Simulation summary

[r²SCAN] amorphous InGaZnO4, O atom (bonded to 1 In, 1 Ga and 1 Zn; 3.08 Å from the defect) at an O vacancy (charge 0; the missing O was bonded to 1 In, 1 Ga and 1 Zn; nearest metals Ga at 1.7 Å, Zn at 1.8 Å, In at 2.4 Å, Zn at 3.2 Å and In at 3.4 Å) (remark: such values missed their lab check; a learned potential made the glass): quadrupole coupling C_Q of ¹⁷O = 3.38 MHz, field-gradient asymmetry η = 0.09
[HSE06 ΔSCF on r²SCAN+rVV10 geometries] CH3-terminated α-cristobalite SiO2(101) (4.9 Si-CH3/nm²), O atom (in O2; bonded to O, and to C of the surface) of reacted O2 (turned into CH3O2 (with CH3 from the slab, on Si)), areal coverage of 0.61 per square nanometer (remark: not checked against measurements; other products may be lower; less sure, as electrons probably drifted into a level that the hole pulls down): core-level O 1s binding-energy shift (relative to O bonded to 2 H in gaseous H2O) = -0.97 eV
[DD-PBE0] O vacancy holding two H in amorphous Ga2O3 (remark: a learned potential made the glass; not checked against measurements): standard deviation over sites of the lowest single-hop barrier (charge 0, from two H on metals to H2) = 0.24 eV, standard deviation over sites of the lowest single-hop barrier (charge 0, H moves among the metals) = 0.34 eV, standard deviation over sites of the lowest single-hop barrier (charge 0, from two H on metals to one H on metal and a hydroxyl) = 0.36 eV
[ωB97M-V//ωB97X-D3(BJ)] cleavage of the Pt(CO)3–CO bond in gas-phase Pt(CO)4 (remark: not checked against measurements): bond dissociation energy at 0 K = 0.58 eV